DFT results

According to DFT (r2SCAN), TaB in Cmcm has an electrical resistivity due to phonon scattering at room temperature in the direction of highest conductivity, calculated with r²SCAN of 7.88 μΩ·cm, a r2SCAN electrical resistivity anisotropy ratio (max/min) of 1.5, a ρ_ph(77 K) from Ziman's formula with r2SCAN of 0.90 μΩ·cm, a phonon-limited temperature coefficient of resistivity α (r2SCAN, 300 K) of 0.44 % per K, a Drude relaxation time at room temperature (r2SCAN) of 20.5 fs and a r2SCAN plasma frequency of 5.14 eV.
At the r2SCAN, of the electrons alone, at long wavelengths level, Pb2GeTeSe2 in P3m1 shows an optical birefringence of 0.169 and a refractive index of 4.710.
At the DFT (r2SCAN) level, monoclinic KI3Cl2 in P2/c, No. 13 shows a high-frequency dielectric constant ε_∞ of 5.15.
According to hybrid DFT (HSE06), tetragonal ordered Cd0.5Zn0.5S in I-42d, No. 122 has a theoretical E_g (direct) of 2.60 eV.
At the rev-vdW-DF2 level, tetragonal plumbous oxide in P4/nmm, No. 129 shows an E_form of -1.19 eV atom⁻¹. When it is measured, the formation enthalpy is -51.5 kcal/mol, or -1.12 eV/atom (litharge, 298 K).
At the DFT (r2SCAN) level, orthorhombic Ba3Au intermetallic in Immm, No. 71 shows a net magnetization of 0.00 μB/atom.
At the DFT (r2SCAN) level, K2Pb2Se3 in I213 shows a mean atomic volume of 31.1 Å³ per atom.
At the phonons alone in r2SCAN, at 300 K level, hexagonal zirconium niobium boride (ZrNbB4) in P6/mmm, No. 191 shows an electron MFP at room temperature from r²SCAN of 15.0 nm.